Simulation summary

compound, space group, theory, result
Ni6BSn2, P-62m, PBEsol, mass density 9.136 g/cm^3; mean NN distance 2.254 Å; a-axis lattice constant 6.444 Å; c 3.034 Å; mean distance between the tin site and the 9 closest atoms 2.584 Å
ScSbO3, "R-3, No. 148", MS2, reciprocal of the direction-averaged inverse hole effective mass 2.067 mₑ